crystal & space group & case & functional & remark & result & observed \\
\hline
Ti2VMoN2 & Imm2 & - & r²SCAN & without LO-TO splitting & maximum zone-center phonon frequency (no LO-TO splitting) 661 cm^-1 & - \\
NaGaO2 & R-3m & +3% biaxial strain in the (0001) plane, other dimensions held & GGA-PBEsol & - & calculated VBM–CBM gap 2.71 eV & - \\
CTi2 & P-3m1 & - & HSE & - & lowest Γ-point phonon frequency excluding acoustic modes (imaginary reported as negative) 266.6 cm^-1 & - \\
ZrTiTe4 & C2/m & at 1 GPa & r²SCAN+D3(BJ) & - & first-shell Ti bond distance (max.) 2.785 Å; ΔV/V -3.185 % & - \\
Pb5S2Se2Te & R3m & - & PET-OMat-S (machine-learned potential) & - & formation energy -0.52 eV per atom & - \\
Mg2CdZn2S5 & I-4m2 & +3% biaxial strain in the (001) plane, other dimensions held & GGA-PBEsol & - & static relative permittivity 8.9 & - \\
MgGaAlSeS2Te & P1 & -1.6% biaxial strain in the (001) plane & r²SCAN & - & E_strain 1.970 meV/atom; average in-plane stress (tensile positive) -0.785 GPa & - \\
SrPd2Al3 & P6/mmm & on the lattice of SrCu2Al3 & r²SCAN & - & near-Fermi-level density of states (DOS, window half-width ≈ 0.2 eV) 0.555 states/eV per atom & - \\
Lu2O2S & P-3m1 & - & WC & doubtful: it includes the strain energy of another functional's geometry & formation energy -3.21 eV per atom & - \\
Sc2Pb & P63/mmc & - & GGA-PBEsol & - & near-Fermi-level density of states (DOS, window half-width ≈ 0.2 eV) 1.641 states/eV per atom & - \\
Fe7Ni & Im-3m & - & r²SCAN & - & lowest Γ-point phonon frequency excluding acoustic modes (imaginary reported as negative) 164.0 cm^-1 & - \\
YAlN2 & P3m1 & - & GGA-PBEsol & - & lowest Γ-point phonon frequency excluding acoustic modes (imaginary reported as negative) 169.9 cm^-1; direction-averaged optical dielectric constant 6.223; direction-averaged n(0) 2.495; birefringence (ne − no) -0.138 & - \\
CuTlTe2 & I-42d & -1.5% biaxial strain in the (001) plane & r²SCAN & - & strain perpendicular to the (001) plane 1.821 % & - \\
Hg4Zn2S3Se3 & P3m1 & -2.25% biaxial strain in the (0001) plane, other dimensions held & PET-OMAD-S (machine-learned potential) & without LO-TO splitting & maximum zone-center phonon frequency (no LO-TO splitting) 333 cm^-1 & - \\
bromellite (BeO) & - & +3.6% shear strain between [11-20] and [0001] & r²SCAN & without LO-TO splitting & maximum zone-center phonon frequency (no LO-TO splitting) 892 cm^-1 & unstrained BeO (bromellite, P63mc): highest zone-centre phonon = 1097 cm⁻¹ (Raman) \\
BeCu2SnSeS3 & P1 & - & SevenNet-0 (machine-learned potential) & - & S-wave velocity of the polycrystalline material 2.319 km/s; Debye temperature ΘD from the average sound velocity 288.2 K & - \\